Computed values

amorphous SiO2 with 4.1 OH per nm², MoCl5 adsorbed on a full inhibitor layer of HCOOH (bound by HCOOH + OH* → CHO2* + H2O; 4.1 per nm²), 1.45 nm² cell, gas at 10 Pa
functional: transition-state theory on optB88-vdW//r2SCAN+rVV10
remark: not checked against measurements; one patch of a glass that a learned potential made; the slab has a lower form; with estimated vibrations
log10 of the equilibrium fractional coverage by the intact molecule at 400 °C, ignoring reactions: -6.2